First-principles data

With PBEsol at r²SCAN's lattice, we obtain for interstitial C (C(i)) in 3C-SiC (3C polytype, charge +2, D2d symmetry) a bond length r(C–C) in the defect center of 1.274 Å.